Simulation summary

Calculations on one NH3 molecule in organosilicate glass (SiCOH) with one methyl group to three Si (modelled as Si30C10O55H30) (at one cell's lowest site, centred 2.8 Å from the nearest atom of the undisturbed glass, closest contact H to O 2.44 Å, at rest) with r2SCAN+rVV10 (remark: the glass is a bond-switching model) yield a 7th highest harmonic normal-mode frequency of the gas species with the glass network fixed of 260 1/cm, a 8th highest harmonic normal-mode frequency of the gas species with the glass network fixed of 210 1/cm, a 9th highest harmonic normal-mode frequency of the gas species with the glass network fixed of 130 1/cm, a 10th highest harmonic normal-mode frequency of the gas species with the glass network fixed of 110 1/cm, a 11th highest harmonic normal-mode frequency of the gas species with the glass network fixed of 80 1/cm and a 12th highest harmonic normal-mode frequency of the gas species with the glass network fixed of 70 1/cm.
Calculations on the reaction PH3(g) + H* → PH2* + H2(g) (exchange with a surface group; the two bonds swap partners) at a surface Ge atom on H-covered Ge(001)-2×1 (2.56 nm² cell) with HSE06-D3(BJ)//r2SCAN+rVV10 (remark: not checked against measurements) yield a reactant adsorption energy (negative if bound) of -0.33 eV, a ΔE_rxn from the separated reactants to the separated products of -0.39 eV, an E_rxn with the gaseous product still adsorbed, relative to the separated reactants of -0.44 eV and an energy cost of desorbing the gaseous product from the surface of 0.05 eV.
With r2SCAN + dilute-defect thermodynamics, we obtain for a V_{Al} center in PdAl (P2₁3, no. 198) (remark: not checked against measurements) an effective energy of formation of the defect at low temperature, stoichiometric crystal of 1.81 eV.
Calculations on a Ru_{Zr} center in monoclinic ZrO₂ (P2₁/c, no. 14) (net spin 1 μB at charge -1 and 0 μB at charge -2) with HISS yield an offset ΔQ of the potential energy curve minima for charge states -1 and -2 of 1.65 amu^½ Å and a maximum ionic displacement between the -1 and -2 charge states of 0.13 Å.
With HSE06 + Boltzmann transport with a constant mean free path, we obtain for ScRh3 (Pm-3m) (r2SCAN structure) (remark: the same calculation in r2SCAN missed its lab check; the mean Hall coefficient's sign depends on the scattering that is assumed) an apparent carrier concentration from the magnitude of the mean Hall coefficient at 295 K of 55.2 ×10²² cm⁻³ and a ratio of Hall mobility to mean free path (in nm) at 295 K of 0.144 cm²/Vs.
Calculations on the gas-phase dissociative ionization e⁻ + AuCl(CNMe) → AuCl⁺ + CNMe + 2 e⁻ (CNMe: methyl isocyanide) with B2GP-PLYP-D3(BJ)//ωB97X-D3(BJ) (remark: not checked against measurements) yield a thermochemical threshold at 0 K of 13.36 eV.
Calculations on the elementary step *CHOH → *HCO + *H on the Ni/Si-terminated (010) facet of NiSi in the cell setting with b < a < c with optB88-vdW//rev-vdW-DF2 (remark: not checked against measurements) yield a ΔE_rxn (species adsorbed separately) of -0.79 eV.
With PBE0-D3(BJ)//ωB97X-D3(BJ), we obtain for the gas-phase reaction e + GeH₂(AsH₃) → AsH₃⁺ + GeH₂ + 2e (remark: not checked against measurements) a thermochemical threshold at 0 K of 10.50 eV.
Calculations on an In atom (neighbours O at 2.12, 2.13, 2.27 and 2.34 Å; H at 1.69 Å; nearest metal In at 3.23 Å; 1.69 Å from the defect) at interstitial H (charge -1; as H on metal; nearest metals In at 1.7 Å, Ga at 2.3 Å, In at 3.0 Å, Ga at 3.2 Å and Ga at 3.2 Å) in amorphous In-Ga oxide (In:Ga = 3:1) with r2SCAN ΔSCF (remark: not checked against measurements; a learned potential made the glass; the structure isn't a minimum in HSE06; usually not the lowest form at this charge; includes a lasting rearrangement of the glass; without the cell's charged background, about 0.2 eV higher per unit of positive charge) yield a ΔBE(In 3d) relative to the In mean in the defect-free film of 0.06 eV.
With binary-encounter-Bethe (BEB) theory on Hartree-Fock orbitals with an ωB97M-V threshold, we obtain for gaseous Ge(allyl)Me3 (name: (allyl)trimethylgermane) (remark: not checked against measurements) a maximum total electron-impact ionization cross section of 19.6 Å² and a peak position of the electron-impact ionization cross section of 71 eV.
With r2SCAN+rVV10//rev-vdW-DF2, we obtain for the reaction HfCl4* → HfCl3* + Cl* on Hf/N-terminated HfN(100) (remark: this method puts whole depositions too far uphill; the program warned about an electronic state) a ΔE_rxn (species adsorbed separately) of 0.66 eV.
With r²SCAN, we obtain for an O atom (bonded to 1 In, 1 Ga and 1 Zn at 1.83 to 1.99 Å) in a-InGaZnO (In:Ga:Zn = 5:1:3) (defect-free, quenched sample 3) (remark: such values missed their lab check; a learned potential made the glass) a nuclear quadrupole coupling constant C_Q of ¹⁷O of 5.02 MHz and an electric-field-gradient (EFG) asymmetry η of 0.26.
Calculations on an O atom (bonded to 4 In; 3.40 Å from the defect) at interstitial H (charge +1; as a hydroxyl; nearest metals In at 2.6 Å, In at 2.6 Å, In at 2.8 Å, In at 2.8 Å and In at 3.5 Å) in amorphous In2O3 with r²SCAN (remark: not checked against measurements; a learned potential made the glass; without the cell's charged background, about 0.2 eV higher per unit of positive charge; with the core hole its sign may differ) yield an initial-state oxygen 1s core-electron binding energy minus its mean value in the film without defects of 0.18 eV and an initial-state O 1s core-level shift (CLS) from the same atom's binding energy in the pristine structure of -0.02 eV.
With transition-state theory on ωB97M-V//r2SCAN+rVV10, we obtain for the reaction C4H10O3P* + H2 → BuPO3H2 + H* at a full inhibitor layer of butylphosphonic acid (bound by BuPO3H2 + OH* → PC4H10O3* + H2O; 0.7 per nm²) on SiOCH, modeled as methylated amorphous SiO₂ with 2.8 Si-CH₃ and 1.4 OH per nm² (1.45 nm² cell, gas at 10 Pa) (remark: r2SCAN+rVV10 missed its lab check on layers' densities and losses; one patch of a glass that a learned potential made; the slab may have a lower form) a log10 of the net rate per site in s⁻¹ at 150 °C, ignoring competing reactions of -19.9, a log10 of the net rate per site in s⁻¹ at 250 °C, ignoring competing reactions of -15.7, a log10 of the net rate per site in s⁻¹ at 350 °C, ignoring competing reactions of -12.9 and a log10 of the net rate per site in s⁻¹ at 450 °C, ignoring competing reactions of -10.8.
Calculations on the gas-phase reaction CaCl2 → CaCl + Cl with a collision-limit estimate on ωB97M-V//PBE0-D3(BJ) (remark: not checked against measurements) yield an upper bound on log10(k∞/s⁻¹) at 200 °C of -38.1, an upper bound on log10(k∞/s⁻¹) at 300 °C of -28.6 and an upper bound on log10(k∞/s⁻¹) at 400 °C of -21.9.
Calculations on the gas-phase reaction SiCl(OiPr)3 → SiCl(OiPr)2 + OiPr with PBE0-D3(BJ) yield a Si-O bond distance to the departing ligand in the reactant complex of 1.613 Å, a summed Wiberg-Mayer bond order to the departing ligand of 0.80, a compliance-based force constant of the bond that breaks of 520 N/m, an atoms-in-molecules (AIM) charge on the leaving ligand in the reactant of -0.81 e and an electronic bond dissociation energy without fragment relaxation of 514 kJ mol⁻¹.